DFT results

| crystal | symmetry | functional | E_form [eV per atom] |
|---|---|---|---|
| InPd₄BiSb₂ | Cc, No. 9 | PET-OMat-S (machine-learned potential) | -0.4 |
| B3AlN3As | Pmm2 | r2SCAN | -0.7 |